DFT results

Within SCAN, Mo3Al5 [Fmm2] (on the lattice of Ti3Al5) is found to have a computed energy band gap of 0.00 eV.